Calculated properties

Q: What does DFT (r2SCAN) give for tantalum dihydride (R3m, no. 160)?
A: The mass density is 13.21 g/cm^3 and the Fermi-level density of states is 0.27 per eV per atom.

Q: What does DFT (r2SCAN) give for KO6Te2 (C2/m, no. 12)?
A: The mass density is 4.94 g/cm^3, the signed distance to the hull of all other phases (positive above) is -34 meV atom⁻¹ and the E_coh per atom is 3.76 eV per atom.

Q: What does DFT (r2SCAN) give for CdLi2Se2 (P3m1, no. 156)?
A: The mass density is 4.41 g/cm^3, the signed distance to the hull of all other phases (positive above) is 45 meV atom⁻¹ and the E_coh per atom is 2.97 eV per atom.

Q: What does r²SCAN+rVV10 give for Ag2BaSe4Si (I-42m, no. 121)?
A: The mass density is 5.63 g/cm^3, the signed distance to the hull of all other phases (positive above) is -10 meV atom⁻¹ and the E_coh per atom is 3.94 eV per atom.
Experiment gives it a density of 5.631 g/cm³ (tetragonal, calculated from X-ray cell).

Task: estimate the r²SCAN+rVV10 result for PbS2Sn (P21, no. 4).
Answer: mass density 6.30 g/cm^3, signed distance to the hull of all other phases (positive above) 15 meV atom⁻¹ and E_coh per atom 3.76 eV per atom
Measurements on PbS2Sn (teallite, Pnma) find a density of 6.501 g/cm³.

Q: What does r²SCAN+rVV10 give for Y2PdTe2 (P-3m1)?
A: The mass density is 5.61 g/cm^3, the signed distance to the hull of all other phases (positive above) is 438 meV atom⁻¹, the E_coh per atom is 4.64 eV per atom and the Fermi-level density of states is 0.13 per eV per atom.

Q: What does DFT (r2SCAN) give for NbScSn (P63/mmc, no. 194)?
A: The mass density is 7.07 g/cm^3, the E_coh per atom is 4.98 eV per atom and the Fermi-level density of states is 0.518 per eV per atom.

Task: estimate the DFT (r2SCAN) result for cubic zirconium nitride.
Answer: mass density 7.25 g/cm^3, signed distance to the hull of all other phases (positive above) -76 meV atom⁻¹, E_coh per atom 7.18 eV per atom and Fermi-level density of states 0.32 per eV per atom
Measurements on it find a density of 7.3 g/cm³ (cubic, 293 K) and a cohesive energy of 335 kcal/mol.

Task: estimate the DFT (r2SCAN) result for yttrium sulfate (C222, no. 21).
Answer: mass density 3.10 g/cm^3, signed distance to the hull of all other phases (positive above) 60 meV atom⁻¹ and E_coh per atom 5.27 eV per atom
Experimentally, Y2(SO4)3 (phase not stated) has a density of 2.612 g/cm³.

Task: estimate the DFT (r2SCAN) result for Co3NNi (Pm-3m, no. 221).
Answer: mass density 8.17 g/cm^3, signed distance to the hull of all other phases (positive above) 97 meV atom⁻¹, E_coh per atom 4.65 eV per atom and Fermi-level density of states 0.99 per eV per atom

Q: What does DFT (r2SCAN) give for LaIrH3 (Cmcm) (no spin)?
A: The mass density is 9.45 g/cm^3, the E_coh per atom is 4.27 eV per atom and the Fermi-level density of states is 0.083 per eV per atom.

Task: estimate the DFT (r2SCAN) result for C2CoLu (P4/nmm, no. 129).
Answer: mass density 10.04 g/cm^3, signed distance to the hull of all other phases (positive above) 57 meV atom⁻¹, E_coh per atom 6.38 eV per atom and Fermi-level density of states 0.15 per eV per atom

Q: What does rev-vdW-DF2 give for GeO3Sn (R-3, no. 148)?
A: The mass density is 5.22 g/cm^3 and the signed distance to the hull of all other phases (positive above) is -25 meV atom⁻¹.

Q: What does DFT (r2SCAN) give for CeN6Sr2Ta2 (I4/mmm, no. 139)?
A: The mass density is 7.71 g/cm^3, the signed distance to the hull of all other phases (positive above) is -96 meV atom⁻¹ and the E_coh per atom is 6.28 eV per atom.

Q: What does r²SCAN+rVV10 give for yttrium monochloride (R-3m, no. 166)?
A: The mass density is 3.74 g/cm^3, the signed distance to the hull of all other phases (positive above) is 42 meV atom⁻¹, the E_coh per atom is 4.65 eV per atom and the Fermi-level density of states is 0.57 per eV per atom.

Task: estimate the DFT (r2SCAN) result for GeRb2Se3 (C2/m, no. 12).
Answer: mass density 3.81 g/cm^3, signed distance to the hull of all other phases (positive above) -24 meV atom⁻¹ and E_coh per atom 3.19 eV per atom